Q: What does HSE06 give for a vacancy–sulfur defect pair (v_Ga–S_N) in gallium(III) nitride (charge -1, spin 1/2, about C1 symmetry, nucleus: Ga with 4 N at 1.94 to 1.95 Å, 4.73 Å from the atom with the most spin) (remark: the isotropic part lacks core polarization)?
A: The ⁶⁹Ga isotropic hyperfine coupling is 5.64 MHz and the axial hyperfine coupling constant b of ⁶⁹Ga (with A∥ = a + 2b) is 1.98 MHz.

Task: estimate the DD-PBE0 on HSE06 geometries result for Cl on O's site next to Li on Ga's site in β-Ga2O3 [C2/m] (charge 0, spin 1/2, on the Ga site with 4 O at a mean 1.84 Å and the O site with 3 Ga at a mean 1.91 Å, about C1 symmetry, nucleus: Ga with 6 O at 1.92 to 2.08 Å, 2.0 Å from the atom with the most spin) (remark: the isotropic part lacks core polarization).
Answer: ⁶⁹Ga isotropic hyperfine coupling -55.7 MHz and axial hyperfine coupling constant b of ⁶⁹Ga (with A∥ = a + 2b) -0.40 MHz